{"formula": "a-Al2SiO5", "case": "one H2O molecule, at one cell's bottleneck, in a ring of 6 Al, 3 Si and 9 O atoms, centred 1.45 Å from the nearest atom of the undisturbed glass, closest contact H to O 1.65 Å, at the transition state", "xc": "r²SCAN+rVV10", "remark": "a learned potential made the glass; bonds of the glass change; for the intact gas, which may also react with the glass; one of the path's saddles is unconfirmed, so the barrier may be too low; a lower path may be missing", "highest harmonic vibrational wavenumber of the guest in the rigid glass [cm⁻¹]": 3280, "harmonic vibrational frequency of the guest's 2nd highest mode with the glass atoms frozen [cm⁻¹]": 3160, "guest harm. vib. freq. (3rd highest, glass fixed) [cm⁻¹]": 1620, "harmonic vibrational frequency of the guest's 4th highest mode with the glass atoms frozen [cm⁻¹]": 950, "harmonic vibrational frequency of the guest's 5th highest mode with the glass atoms frozen [cm⁻¹]": 840, "harmonic vibrational frequency of the guest's 6th highest mode with the glass atoms frozen [cm⁻¹]": 630}
{"formula": "Ir(111), with a quarter layer of O in fcc hollows (2×2)", "case": "C atom (in C6H15O3Si; bonded to 2 H, O and C; C-O 1.45 Å, C-C 1.51 Å) of reacted Si(OEt)4 (split into C6H15O3Si (on Ir and O) and C2H5O (on Ir)), coverage 0.98 per nm²", "xc": "RPBE ΔSCF on r²SCAN+rVV10 geometries", "remark": "its lab check passed, but had no case like this; other products may be lower", "BE(C 1s) relative to the Fermi edge with single-line experimental calibration [eV]": 285.73}
{"formula": "gas-phase dissociative ionization e⁻ + SiMe3(NHtBu) → SiMe2(NHtBu) + CH3⁺ + 2 e⁻", "xc": "ωB97M-V//ωB97X-D3(BJ)", "remark": "not checked against measurements", "thermochemical onset at 0 K [eV]": 13.71}
{"formula": "the gas-phase abstraction TiCpCl3 + CH3 → TiCpCl2 + CH3Cl", "xc": "ωB97X-D3(BJ)", "first product's Hirshfeld charge on titanium [e]": 0.36, "r(C–Cl) for the bond formed in the second product [Å]": 1.77, "Mayer's bond order for the new carbon-chlorine bond in the second-listed product": 0.97, "net charge on C in the second product from Hirshfeld population analysis [e]": -0.08}
{"formula": "amorphous SiO2 after drying, with 1.4 free OH/nm² and exposed, strained Si centers", "case": "C atom (in C3H9HfO3; bonded to 3 H and O; C-O 1.40 Å; one of 2 alike) of reacted Hf(OMe)4 (split into C3H9HfO3 (on O and Si) and CH3O (on Si)), coverage 0.69 per nm²", "xc": "r²SCAN on r²SCAN+rVV10 geometries", "remark": "one small patch, and a learned potential made the glass; the surface is metastable, as it has a lower form; other products may be lower", "ground-state Bader charge of C [e]": 0.47, "q_Bader(C) with the core hole (hole charge included) [e]": -0.53, "Bader electrons gained by the adsorbate upon core-hole creation (overestimates the charge transfer)": 0.13, "spread of the C 1s initial-state shifts across like atoms (highest minus lowest) [eV]": 0.15}
{"formula": "amorphous In-Ga-Zn-O (In:Ga:Zn = 5:1:6)", "case": "O atom (bonded to 1 In and 3 Zn; 3.58 Å from the defect) at interstitial H (charge -1; as a hydroxyl; nearest metals Zn at 2.3 Å, Zn at 2.3 Å, Zn at 2.5 Å, In at 2.6 Å and Ga at 2.7 Å)", "xc": "LAK on r²SCAN geometries", "remark": "such values missed their lab check; a learned potential made the glass; it may ionize in a larger cell; metals trap two of the electrons, and in HSE06 such forms are almost never as stable as charge +1; includes a lasting rearrangement of the glass", "¹⁷O C_Q [MHz]": -2.18}
{"formula": "S substituting for Ti at the metastable form of the coincidence interface of C54 TiSi2(001) with N-terminated wurtzite AlN(000-1)", "case": "one solute atom per 0.79 nm², matched at 4:9 surface cells, rotated by 0.1°, AlN strained by 2.5% and 1.9%, with a the shortest axis and c the longest", "xc": "r2SCAN meta-GGA", "remark": "not checked against measurements; an idealized interface, with no sites tried inside the AlN; the clean interface may be only metastable; the solute relaxes over 1 Å off that site", "E_seg at the most stable segregation site, relative to a substitutional site in bulk TiSi2 (negative if bound) [eV]": -3.45}
{"formula": "loss of one Br ligand from Al(CH3CH(CH2)CH3)Br2* to form Al(CH3CH(CH2)CH3)Br* and Br* on Al3Ta(110) with Al termination", "xc": "optB88-vdW//rev-vdW-DF2", "remark": "the same calculation in rev-vdW-DF2 missed its lab check; the top lies below the separated reactants or products", "activation energy (Ea) relative to the adsorbed reactant state [eV]": 0.35, "transition-state energy referenced to the vapour-phase reactant [eV]": -1.90}
{"formula": "polar orthorhombic (Pca21) ZrO2 with Ge on 6.25% of the cation sites", "case": "stress-free, one quasi-random Zr30Ge2O64 cell, single domain, axis 1 the long one and 3 along the polarization as counted from fluorite", "xc": "r²SCAN+rVV10", "remark": "not checked against measurements", "elastic stiffness C11 [GPa]": 309, "elastic stiffness C22 [GPa]": 371, "elastic stiffness C33 [GPa]": 380, "elastic stiffness C23 [GPa]": 130, "elastic stiffness C13 [GPa]": 96, "elastic stiffness C12 [GPa]": 119}
{"formula": "oxygen vacancy near the a-HfO2/a-In3GaZn2O8 interface", "case": "0.5 Å into the amorphous In3GaZn2O8 from interface 2, total charge +2, reaction: H in the O vacancy + H on a nearby anion → the vacancy + H2", "xc": "HISS + transition-state theory with a kT/h prefactor", "remark": "one path at one site in one model; not checked against measurements", "order of magnitude, log10(k/s⁻¹), of the forward rate with zero-point vibrational energy correction at 125 °C": -2.6, "order of magnitude, log10(k/s⁻¹), of the forward rate with zero-point vibrational energy correction at 400 °C": 4.0}
{"formula": "cubic Rh", "sg": "Fm-3m, no. 225", "case": "freestanding 2.29-nm-thick (110)-oriented thin film, 17 atomic layers, 300 K, current along [001]", "xc": "r2SCAN meta-GGA", "remark": "not checked against measurements; magnetic here, unlike the bulk, perhaps spuriously; functionals differ widely on its moments", "ballistic conductance normalised to width [G₀/nm]": 46.6, "ballistic conductance per unit cross-sectional area [×10¹⁵ S/m²]": 1.58, "conductance per unit cross section relative to bulk in the ballistic limit": 0.665, "conductivity relative to bulk at the same constant relaxation time": 0.468, "majority-spin fraction of the ballistic conductance [%]": 60}
{"formula": "amorphous In-Ga-Zn oxide (In:Ga:Zn = 1:2:1)", "case": "O atom (bonded to 2 In, 1 Ga and 1 Zn at 1.89 to 2.64 Å), defect-free, quenched sample 4", "xc": "HSE06 on r²SCAN geometries", "remark": "such values missed their lab check; a learned potential made the glass", "¹⁷O C_Q [MHz]": 5.20}
{"formula": "orthorhombic Sc2Pt", "sg": "Pnma, no. 62", "case": "r2SCAN structure, axes b < a < c", "xc": "HSE06 + Boltzmann transport with a constant mean free path", "remark": "the same calculation in r2SCAN missed its lab check; so anisotropic that a polycrystal's value can lie far from the mean", "Hall carrier concentration nH at 295 K (from the magnitude of the mean RH) [×10²² cm⁻³]": 7.53, "Hall mobility per nm of mean free path at 295 K [cm²/Vs]": 0.358}
{"formula": "Y2Au2Sn", "sg": "P42/mnm", "case": "r2SCAN structure", "xc": "HSE06 hybrid DFT", "Fermi velocity averaged over the Fermi surface [×10⁵ m/s]": 6.65}
{"formula": "gaseous SbCl3(PH3)", "case": "name: trichloro(phosphine)antimony", "xc": "PBE0-D3(BJ)//ωB97X-D3(BJ)", "remark": "not checked against measurements", "first vertical ionization energy [eV]": 9.58, "vertical EA [eV]": 0.39, "EA_ad (anion is a loosely bound fragment complex) [eV]": 1.81, "vertical electron detachment energy of the weakly bound anionic fragment complex [eV]": 3.64}
{"formula": "zincite (ZnO)", "case": "N_O, charge -1, no free-carrier scattering, 1e20 defects/cm³", "xc": "HSE06 (partly with r²SCAN force constants) + T-matrix and Boltzmann transport", "remark": "the same calculation in r2SCAN missed its lab check on dopants that give free carriers; the defect's scattering is probably a little low", "average inverse phonon lifetime due to defects at 1.5 THz [ns⁻¹]": 0.23, "average inverse phonon lifetime due to defects at 2 THz [ns⁻¹]": 0.65, "average inverse phonon lifetime due to defects at 3 THz [ns⁻¹]": 9.7, "average inverse phonon lifetime due to defects at 4 THz [ns⁻¹]": 8.8}